Simulation summary

According to DFT (r2SCAN), WMn₂B₂ (Pmc2₁, No. 26) has a density ρ of 10.61 g cm⁻³, a signed distance to the hull of all other phases (positive above) of 15 meV atom⁻¹, a cohesive energy of 5.75 eV per atom and a DOS at EF of 0.30 per eV per atom.
At the r2SCAN+U level, CrWCl₄F₂ (P4/m, No. 83) shows a net magnetization of 0.00 μ_B/atom.
According to r2SCANh, Cd₃BeS₄ (P4̄3m, No. 215) has a cell volume per atom of 28.8 Å³/atom.
At the DFT (r2SCAN) level, CoNiAlSi (P2₁, No. 4) shows a cell volume per atom of 11.2 Å³/atom.